First-principles data

Compound  Symmetry  Case  Method  Remark  Result
fluorinated monoclinic HfO$_2$($\bar{1}$11) surface with 18.3 F atoms per nm²  -  one impact of a neutral 50 eV Kr atom, polar angle 0°, aim 0.1 Å from highest Hf, trajectory clearing F at 1.8 Å above the top by 0.54 Å and Hf at the top by 0.10 Å, T$_{slab}$ = 0 K  r²SCAN molecular dynamics  one trajectory, not a mean  final kinetic energy E$_k$ of the atoms left behind after a 455 fs simulation 9.97 eV; final potential energy gain after 455 fs 16.75 eV; energy dissipated by the damping representing the surrounding solid by the end of the 455 fs run 18.26 eV
magnesium aluminium oxide spinel  -  Ru interstitial defect, growth conditions chosen to minimise the dopant's formation energy, Ru chemical potential 0 eV referenced to the element  r²SCAN with HSE06 band edges  a lower state may be missing; an unsure finite-size correction; not checked against measurements  formation energy in the +5 charge state with the Fermi level at the valence band maximum -4.69 eV; formation energy in the +3 charge state with the Fermi level at the valence band maximum -2.69 eV
GaN (gallium mononitride)  -  substitutional B on the Ga site adjacent to a missing Ga atom, C1-symmetric defect with net charge -2  HSE06 at r²SCAN's lattice  the defect has a further local mode, which wasn't calculated  mean B–N distance (defect B to 2 N neighbours) 1.621 angstrom
Si$_3$N$_4$(0001) (beta phase) with surface concentrations of 6.0 × 10¹⁴ F/cm² and 6.0 × 10¹⁴ NH/cm²  -  ligand transfer F* + SiCl(CH3)3 → Cl* + SiF(CH3)3, which hands Cl to a top Si atom (originally bonded to 3 N and 1 F), 1.50 nm² surface cell  transition-state theory on ωB97M-V//r²SCAN+rVV10 with a CCSD(T) cluster correction  r2SCAN+rVV10 missed its lab check on barriers  log10 of the rate per vacant site in s⁻¹ for barrier crossing from the gas phase, 1 Torr and 150 °C -25.9; log10 of the rate per vacant site in s⁻¹ for barrier crossing from the gas phase, 1 Torr and 250 °C -21.0; log10 of the rate per vacant site in s⁻¹ for barrier crossing from the gas phase, 1 Torr and 350 °C -17.6; log10(k/s⁻¹) from the adsorbed state at 150 °C -19.5; log10(k/s⁻¹) from the adsorbed state at 250 °C -13.7; log10(k/s⁻¹) from the adsorbed state at 350 °C -9.8
N(Ga)2(Al) dangling-bond defect near the interfaces of SiO$_2$ with the polar faces of Al$_{0.25}$Ga$_{0.75}$N  -  0.8 Å into the Al0.25Ga0.75N from interface 2, the N face, (000-1), of Al0.25Ga0.75N against SiO2, total charge 0, reaction: N• + H2 → N-H + H  RPBE  one path at one site in one model; the top is that of the reactants' approach, before the bond breaks; not checked against measurements  transition-state energy relative to the isolated neutral dangling bond and gas-phase H$_2$ 0.93 eV
aqueous Si(SiH$_3$)$_2$F-H + NH$_2$O⁻ reaction (Si-H cleavage, Si cluster model)  -  explicit solvation by 3 further H2O, 1 mol dm⁻³ etchant, by an associative mechanism  LC-ωPBE-D3(BJ)/SMD//B3LYP-D4  this method missed its lab check  Gibbs free energy barrier at 25 °C (largest rise from the reactants or any preceding minimum, including off-path minima) 80.4 kJ/mol; log10 k (Eyring, per bond, k in s⁻¹, 25 °C, 1 M etchant) -1.3
O at the bcc W Σ13 (510)[001] symmetric tilt boundary  -  solute coverage of one atom per 0.77 nm²  DFT-PBEsol  only its sign in r2SCAN was checked against measurements; the fracture surfaces are metastable  Rice-Wang embrittlement energy per solute atom, signed negative for embrittlers and positive for cohesion enhancers, solute not redistributed after cleavage -1.63 eV
hydroxylated wurtzite ZnO(0001) (5.6 bridging OH/nm²)  -  surface O atom (bonded to H and Zn, and to Ga of the adsorbate; 0.4 Å above the adsorbate-free surface's top heavy atom) beside the adsorbed product of the step O-H* + O-GaMe2* → (O)2GaMe* + CH4 (earlier: GaMe3 binds at O-H and loses Me as CH4), θ = 0.92 nm⁻²  r²SCAN ΔSCF on r²SCAN+rVV10 geometries  its lab check passed, but had no case like this; the slab has an unscreened polarization field; the product may have lower forms  O 1s core-level shift from the substrate line (final-state part only) 1.05 eV
InGaZnO$_4$ (indium gallium zinc oxide)  P2/m  substitutional Li on the Zn site adjacent to substitutional W on the In site, Ga and Zn ordered in rows, charge +1, spin 1/2, on the In site with 6 O at a mean 2.19 Å, about C1 symmetry, nucleus: W with 6 O at 1.85 to 2.08 Å, part of the defect and with the most spin  DD-PBE0 on HSE06 geometries  sensitive to the k-mesh  Voronoi spin population of the atom 0.767 electrons
NbAl$_3$ (niobium trialuminide)  I4/mmm  D0₂₂, isotropic in-plane tension of (001), free to relax along the normal  RPBE  not checked against measurements  biaxial σ$_{ideal}$ (true stress, first peak) 20.6 GPa; engineering strain at the ideal biaxial strength 14 %
N out-diffusion at the stepped Mo(321) surface  -  subsurface (up to 2.15 Å deep) → surface, most stable site of each, for the weakest-bound N at 10.8 atoms/nm² (6/cell), others still adsorbed  r²SCAN+rVV10 on rescaled rev-vdW-DF2 geometries  not checked against measurements; metastable, as a structure with another adatom moved lies lower; a whole plane shifted sideways, so it may depend on the slab's size  E$_a$ (overall, without ZPE) 1.47 eV
C  Fd-3m  Mo migration by the interstitial mechanism, path: the lowest for long-range travel, charge 0  DFT-PBEsol  the same calculation in r2SCAN missed its lab check  pressure derivative of the migration barrier, dE_m/dP 1.4 Å3; strain derivative of the migration barrier for biaxial strain in the (001) plane (tensile positive), minimum over orientations -330 meV/%; highest slope of migration energy vs. tensile biaxial strain in the (001) plane among hop orientations 100 meV/%; minimum strain derivative of the migration barrier over orientations, uniaxial stress along [110] (tensile strain positive) -291 meV/%; highest change in migration barrier per unit tensile strain over all orientations, uniaxial stress along [110] 150 meV/%